Computed values

InBi (Pmmn), (010) surface, 11.3 Å film / r2SCAN / work function φ: 4.07 eV
Cu3Au-type Pt3In, Bi dopant on a Pt site (BiPt), doped with 4.17% bismuth / PBEsol / electronic DOS in a window of about ±0.4 eV centered on the Fermi energy: 0.505 states/eV per atom
Mg6FePd5In2 (C2/m), middle pair / r2SCAN+rVV10 (remark: doubtful: it includes the strain energy of another functional's geometry) / pair interaction energy (negative = attractive): -0.059 eV
ordered Cd0.8Hg0.2S0.8Te0.2 (Imm2) / HSEsol / calculated Eg^dir: 0.977 eV
Nb2Sn (I4/mmm) / r2SCAN / formation enthalpy: -0.20 eV/atom
TiAlN (I-4m2), (100) surface, 8.3 Å film / PBEsol / work function φ: 3.45 eV
Y4BSe3 (Cmmm) / r2SCAN / a: 8.155 angstrom / unit-cell parameter b: 11.39 angstrom / unit cell dimension c: 3.976 angstrom / calculated density: 5.425 g/cm^3 / average nearest-neighbor distance: 2.739 angstrom / mean nearest-neighbour (NN) distance of selenium for a coordination number of 6: 2.923 angstrom
silica (C2/m), As dopant on an O site (AsO) (site 8 of 8), 1-in-24 replacement / MACE-MPA-0 (machine-learned potential) / substitution energy: 6.04 eV